compound & symmetry & theory & remark & formation energy from the elements [eV per atom] \\
\hline
ZnLa2O4 & I4/mmm & GGA-PBE & doubtful: it includes the strain energy of another functional's geometry & -2.65 \\
TiMoC & I-4m2 & PET-OMat-S (machine-learned potential) & - & -0.41 \\
ScAlO3 & R-3 & GGA-PBE & doubtful: it includes the strain energy of another functional's geometry & -3.17 \\
HgZnSeTe & R3m & LDA & - & -0.26 \\
In3Al2BN6 & Cm & PET-OMAD-S (machine-learned potential) & - & -0.41 \\
ZrPtS4 & P2/m & LDA & doubtful: it includes the strain energy of another functional's geometry & -1.00 \\
ordered Sn0.25Ge0.5625Si0.1875 & Cm & MACE-MPA-0 (machine-learned potential) & - & 0.07 \\
Pb5HgSTe5 & Cm & GGA-PBEsol & - & -0.23 \\
fluorite-type PtSn2 & - & MS2 & - & -0.54 \\
HfWO4 & P4/mmm & r²SCAN & doubtful: it includes the strain energy of another functional's geometry & -2.66 \\
AuNi2Sn & Ama2 & GGA-PBEsol & - & -0.08 \\
Bi2ScAlO6 & P4/mmm & LAK & doubtful: it includes the strain energy of another functional's geometry & -2.22 \\